- Co₃Y₂ (space group Cmce, #64): DFT (PBE) net moment 0.00 μB/atom
- Br₂Te₂W₃ (space group P-1, #2): r2SCAN+D4 net moment 0.00 μB/atom
- ScRh4Al8 (space group I4/mmm): DFT (PBE) net moment 0.00 μB/atom
- Nb3Ni4Ge2Sb2 (space group Pmm2): DFT (r2SCAN) net moment 0.00 μB/atom
- H₅I₃NP (space group P-1, #2): PBE+D3 net moment 0.00 μB/atom
- ferrous oxide (space group C2/c, #15): r2SCAN+U net moment 0.00 μB/atom
- manganese trifluoride (space group P312, #149): r2SCAN+U (remark: the magnetic order is undecided) net moment 1.00 μB/atom
- Nb6RhGe (space group Pm-3): DFT (PBE) net moment 0.00 μB/atom
- Cs₄F₁₁Fe₂Rb₃ (space group I4mm, #107): r2SCAN+U net moment 0.00 μB/atom
- Cl₂₅K₄La₇ (space group Pm, #6): DFT (r2SCAN) net moment 0.00 μB/atom
- AsCuHY (space group P3m1, #156): DFT (PBE) net moment 0.00 μB/atom
- Ca4Nb2O9 (space group P3): DFT (r2SCAN) net moment 0.00 μB/atom
- AgMgF3 (space group R-3): DFT (r2SCAN) net moment 0.00 μB/atom
- AuCs₂Sn (space group P-42m, #111): DFT (r2SCAN) net moment 0.00 μB/atom
- Al2Se3 (space group P31): HSEsol net moment 0.00 μB/atom
- Cu₄NaS₄ (space group R-3m, #166): DFT (r2SCAN) net moment 0.00 μB/atom
- cesium hexafluorovanadate(V) (space group R-3, #148): r2SCAN+rVV10 net moment 0.00 μB/atom
- cadmium orthosilicate (space group Fddd, #70): DFT (r2SCAN) net moment 0.00 μB/atom
- AlHTe (space group Pmn2₁, #31): hybrid DFT (HSE06) net moment 0.00 μB/atom
- Gd₃O₃Sb (space group C2/m, #12): DFT (PBE) net moment 0.00 μB/atom
- YC7I2 (space group C2/m): DFT (r2SCAN) net moment 0.00 μB/atom
- KBaNbS4 (space group I-4): r2SCANh net moment 0.00 μB/atom
- BaEr₃NO₄ (space group Cmc2₁, #36): DFT (PBE) (remark: 4f moments left out) net moment 0.00 μB/atom
- Ta3NbSe2 (space group P4mm): r2SCAN+rVV10 net moment 0.00 μB/atom
- TaRhSb (space group F-43m): DFT (r2SCAN) net moment 0.27 μB/atom
- As₂K₂Pd (space group Cmcm, #63): r2SCAN+rVV10 net moment 0.00 μB/atom
- O₆Sr₂VW (space group P2₁/c, #14): r2SCAN+U net moment 0.00 μB/atom
- NiPd₃Zn (space group P4/nmm, #129): DFT (r2SCAN) (remark: the magnetic order is undecided) net moment 0.21 μB/atom
- KNaTe₂Zn (space group C2/m, #12): DFT (PBE) net moment 0.00 μB/atom
- Co₅P₃Y (space group Cmcm, #63): DFT (r2SCAN) net moment 0.34 μB/atom
- wurtzite-derived BeCN₂: DFT (PBE) net moment 0.00 μB/atom
- CsFeHfTe₄ (space group Cm, #8): DFT (r2SCAN) net moment 0.00 μB/atom